* SnZrTe4 (P-3m1), Sb incorporated on the Sn sublattice, substitution level 1/4: rev-vdW-DF2 DOS near E_F (about ±0.4 eV) 0.479 states/eV per atom
* 1T-platinum(IV) selenide (P-3m1): SCAN (remark: doubtful: the average over energy may be far from the value at the Fermi level itself, and can even change the other way) DOS near E_F (about ±0.4 eV) 0.187 states/eV per atom
* ditantalum silicide (I4/mcm), As incorporated on the Si sublattice, with 25% arsenic: AM05 DOS near E_F (about ±0.4 eV) 0.622 states/eV per atom
* SnGe (P63mc): LAK DOS near E_F (about ±0.4 eV) 0.027 states/eV per atom
* AuCu3-type Tl3La: GGA-PBEsol DOS near E_F (about ±0.4 eV) 0.414 states/eV per atom
* AlCuNi (Imm2), neutral antisite Al on the Cu sublattice, cell size N_atoms = 27: GGA-PBE DOS near E_F (about ±0.4 eV) 0.428 states/eV per atom
* W2Ti2C3Si (P-3m1): MS2 DOS near E_F (about ±0.4 eV) 0.391 states/eV per atom
* MoWGeSi3 (Amm2), neutral antisite W on the Mo sublattice, cell size N_atoms = 36: r²SCAN DOS near E_F (about ±0.4 eV) 0.119 states/eV per atom
* VTiC2 (P4/mmm), neutral Ti vacancy defect, cell size N_atoms = 32: r²SCAN DOS near E_F (about ±0.4 eV) 0.363 states/eV per atom
* TiHfSe4 (P-3m1), Cl incorporated on the Se sublattice (next to 3 Hf), with 25% chlorine: optB88-vdW DOS near E_F (about ±0.4 eV) 0.483 states/eV per atom
* PdCo (R-3m), neutral Pd vacancy defect, cell size N_atoms = 32: GGA-PBEsol DOS near E_F (about ±0.4 eV) 1.229 states/eV per atom, spin polarization near the Fermi level -69.56 %, M_tot per cell 33.53 μB, maximum local spin moment 1.893 μB
* MoSiC2 (P-4m2), B substituting for C, 6.25% B: GGA-PBEsol DOS near E_F (about ±0.4 eV) 0.608 states/eV per atom